DFT results

wurtzite GaN, W interstitial, total spin moment of 2 μB in the +2 charge state and 1 μB in the +1 charge state, with a metastable structure in the +2 charge state by HISS => ΔQ (+2/+1) 8.58 amu^½ Å, largest atomic displacement between the +2 and +1 charge states 0.49 angstrom
quartz (SiO2) in P3221, Sn substitutional on Si next to a N substitutional on O, charge 0, spin 1/2, about C1 symmetry, nucleus: Si with 3 O at 1.60 to 1.62 Å and 1 N at 1.71 Å, 1.71 Å from the atom with the most spin by HSE06 => integrated spin magnetization in the atom's Voronoi volume 0.008 electrons, s contribution to the site's PAW-sphere spin magnetisation -0.004 electrons, p-orbital spin population in the atom's PAW sphere -0.007 electrons, atomic d spin population ρd (PAW sphere) 0.007 electrons
zinc-blende SiGe in F-43m, Cu on Si's site, an ordered alloy, charge 0, spin 1/2, about Cs symmetry, nucleus: Ge with 4 Si at 2.40 to 2.41 Å, 3.95 Å from the atom with the most spin by PBEsol on HSE06 geometries (remark: not the lowest state that a search found; not HSE06's ground state; probably depends on the cell's size; a mean over unlike nuclei or directions; sensitive to the k-mesh; rough, as it's sensitive to the k-mesh; the isotropic part lacks core polarization) => ⁷³Ge Fermi contact hyperfine interaction -5.01 MHz, ⁷³Ge anisotropic hf coupling A_aniso (A∥ = A_iso + 2A_aniso) -1.71 MHz
amorphous Al2O3 with 7.2 OH per nm², MoCl5 adsorbed on a full inhibitor layer of methanethiol (bound by MeSH + OH* → CH3S* + H2O; 4.5 per nm²), less one molecule per cell,, 1.11 nm² cell, gas at 10 Pa by transition-state theory on r2SCAN+rVV10 (remark: not checked against measurements; one patch of a glass that a learned potential made; the slab has a lower form; with estimated vibrations) => base-10 logarithm of the equilibrium fractional coverage of the intact adsorbate at 400 °C, without reactions -3.5
1T-HfSe2 monolayer, free-standing, with one top-side Se point vacancy and one Sn atom, adsorption minimum, atom coming from beneath the sheet by r2SCAN+rVV10 (remark: this method missed its lab check) => out-of-plane position relative to the sheet centre plane -3.14 angstrom
amorphous phase of InGaZnO4 (3 K/ps quench), O atom (bonded to 2 In and 1 Ga; 3.33 Å from the defect) at interstitial H (charge +1; as a hydroxyl; nearest metals Zn at 2.4 Å, Zn at 2.5 Å, In at 2.6 Å, In at 2.8 Å and Ga at 3.3 Å) by LAK on r2SCAN geometries (remark: such values missed their lab check; a learned potential made the glass) => nuclear quadrupole coupling constant C_Q of ¹⁷O 5.17 MHz
an isolated pair of neutral As and Ag atoms, lowest electronic state found, spin-unrestricted by scalar-relativistic r2SCAN => total spin squared ⟨S²⟩ at an interatomic distance of 0.3 Å 1.00, total spin squared ⟨S²⟩ at an interatomic distance of 0.4 Å 0.00, total spin squared ⟨S²⟩ at an interatomic distance of 0.45 Å 0.00, total spin squared ⟨S²⟩ at an interatomic distance of 0.5 Å 0.00, total spin squared ⟨S²⟩ at an interatomic distance of 0.6 Å 0.00, total spin squared ⟨S²⟩ at an interatomic distance of 0.7 Å 0.00
Al3 Zr1 in I4/mmm, Mg substitutional on Al, Al site (4e) in the ZrAl3-type structure by r²SCAN => relaxation volume V_rel calculated with a supercell of 200 lattice sites 5.0 Å3, distance from the point-defect atom to the closest aluminum atom 2.90 angstrom, off-center displacement of the Mg defect atom 0.06 angstrom, Bader charge on the Mg point-defect atom 1.48 e